{"compound": "Ru2CoNi2Si10", "space_group": "R3m", "system": "under 4 GPa", "method": "r²SCAN", "cell parameter a [Å]": 3.788, "cell parameter along the c axis [Å]": 48.15, "ρ_calc [g/cc]": 5.489, "average nearest-neighbor distance [Å]": 2.307, "distance from cobalt to the closest atom in its first coordination shell [Å]": 2.241, "longest center-to-vertex distance in the Co coordination polyhedron [Å]": 2.327}